complexation reaction [Ba(H2O)9]²⁺ + Cl⁻ → [BaCl(H2O)7]⁺ + 2 H2O in water / r²SCAN-D4/SMD//B3LYP-D4 with 12 explicit outer waters (remark: the same calculation in ωB97M-V/SMD missed its lab check; the method's mean absolute error on like measurements is 1.9 log units; a structure keeps a stray imaginary mode) / log10 of the binding constant at 25 °C -2.5
SF6 on fluorinated rutile TiO2(110) (5.2 terminal F and 5.2 bridging F per nm²), molecular adsorption, coverage 0.87 nm⁻² / ωB97M-V//r²SCAN+rVV10 (remark: not checked against measurements; depends on the slab's thickness; the surface is metastable, as it has a lower form) / adsorption energy (negative if bound) -0.26 eV
third transition state in the aqueous cleavage of the Ge-Ge bond of Ge(OH)3-GeH3 (a cluster model of germanium) by HF2⁻, 3 further explicit waters, etchant at 1 mol/L, associative path; at this point: H transfer / B3LYP-D4/C-PCM / Ge-Ge distance (bond to the leaving group) 4.363 Å / magnitude of the imaginary frequency 1006 cm-1
W adlayer on the Si-terminated t-WSi2(112) surface, simulation cell of 1.24 nm² in the surface plane / r²SCAN+rVV10//rev-vdW-DF2 (remark: not checked against measurements) / mean formation energy per adsorbate (0.8 per nm², against W(s)) 1.53 eV / mean formation energy per adsorbate (17.7 per nm², against W(s)) 0.97 eV / mean formation energy per adsorbate (19.3 per nm², against W(s)) 1.02 eV
Ge(100)-(2×1):H with one H per dimer atom, GeH4 adsorbed, surface cell area 1.28 nm², p = 10 Pa / transition-state theory on r²SCAN+rVV10 (remark: not checked against measurements) / log10 of the equilibrium fractional coverage by the intact molecule, ignoring reactions (250 °C) -8.6
amorphous-phase In2O3, O atom (bonded to 3 In; to 4 In without the defect; 2.73 Å from the defect) at interstitial H (charge -1; as a hydroxyl; nearest metals In at 2.6 Å, In at 2.7 Å, In at 2.8 Å, In at 2.9 Å and In at 3.0 Å) / r2SCAN (remark: not checked against measurements; a learned potential made the glass; metals trap two of the electrons, and in HSE06 such forms are almost never as stable as charge +1; includes a lasting rearrangement of the glass; without the cell's charged background, about 0.2 eV higher per unit of positive charge; with the core hole its sign may differ) / initial-state O 1s binding-energy shift (relative to its element's mean in the defect-free film) -0.25 eV / initial-state O 1s binding-energy shift (relative to the same atom without the defect) -0.30 eV
a Se vacancy with added 2 H near the interface of amorphous HfO2 on monolayer WSe2, 1.6 Å into the monolayer WSe2 from interface 1 / HSE06+D3(BJ) (remark: one site in one model) / net spin moment (charge state -2) 0.00 μB
2-atom Pt cluster on H-covered Si(100)-(2×1), each dimer atom bearing one H, lowest energy found, reactions with the surface allowed / PBEsol (remark: the same calculation in r2SCAN+rVV10 missed its lab check; it reacts with the surface, and a lower structure may well be missing) / binding energy per atom against isolated adatoms (positive if bound) 0.49 eV / energy per atom relative to the bulk metal 0.72 eV
Pca2₁ ZrO2 with 6.25% Y on cation sites, compensated by vacancies on 1.56% of O sites, (001) thin film, in-plane biaxial strain +1%, one Zr30Y2O63 quasirandom supercell, homogeneous ferroelectric switching with the path passing through the tetragonal polymorph / r2SCAN (remark: the same calculation in r2SCAN+rVV10 missed its lab check; the tetragonal structure is no minimum here, so the path may pass by others; real films switch at far lower fields) / intrinsic coercive field from the path's steepest slope (forward) 7.2 MV/cm / intrinsic coercive field from the path's steepest slope (backward) 6.1 MV/cm
hcp Ru(10-10) roughened by 0.5 monolayer of its own atoms on random lattice sites, mean of 2 samples, cut with its top layer 0.78 Å above the next, 92 Å² surface cell / r²SCAN + Boltzmann transport (remark: this method missed its lab check) / diffuseness 1 - p of electron scattering (share of drift momentum lost, 0 if specular) 0.833 / added resistivity times thickness per surface of a thick film (averaged over current directions) 5.63 μΩ cm nm / added resistivity times thickness per surface of a thick film (current along [1-210]) 7.77 μΩ cm nm / added resistivity times thickness per surface of a thick film (current along [0001]) 3.50 μΩ cm nm
unimolecular decomposition of MnCl2(g) to MnCl(g) and Cl(g) / PBE0-D3(BJ)//ωB97X-D3(BJ) (remark: not checked against measurements) / bond dissociation energy at 0 K 4.48 eV
the reaction CH2CCHCCH* → CH2CCH* + CHC* on Mo(111) / optB88-vdW//rev-vdW-DF2 (remark: the same calculation in rev-vdW-DF2 missed its lab check) / activation barrier from the adsorbed reactant 0.62 eV / energy of the transition state relative to the gas-phase reactant -4.31 eV
(0001) face of low quartz (α-SiO2), terminated by geminal silanols at 9.7 per nm², C atom (in C12H31N4W; bonded to N and 3 C; one of 2 alike) of reacted W(NtBu)2(NMe2)2 (turned into C12H31N4W (with H from the slab, on O)), coverage 0.70 × 10¹⁴ cm⁻² / r²SCAN on r²SCAN+rVV10 geometries (remark: other products may be lower) / Bader charge of C (ground state) 0.50 e / Bader charge of C (with the core hole, counting its charge) -0.64 e / adsorbate's gain of Bader electrons with the core hole (which overstates the charge transfer) 0.09
gaseous CoO2⁻, quintet, anion of: cobalt dioxide / PBE0-D3(BJ)//ωB97X-D3(BJ) (remark: the singlet is spin-contaminated, so the true gap may differ much) / electronic energy of the singlet relative to the quintet 0.51 eV
wurtzite GaN (P63mc), Fe on Ga's site next to P on N's site, charge +1, C3v symmetry / HSE06 at r²SCAN's lattice / bond length P-Fe (at the defect) 2.211 Å
gas-phase reaction HfCp2Cl2 + C6H5OH → Hf(OC6H5)Cp2Cl + HCl, second reactant: a molecular model of a phenolic hydroxyl; surface modeled: an oxidised carbon mask, or a resist / ωB97X-D3(BJ) / reaction entropy at 298 K and 1 bar -35.0 J/(mol K) / zero-point contribution to the reaction enthalpy -12.8 kJ/mol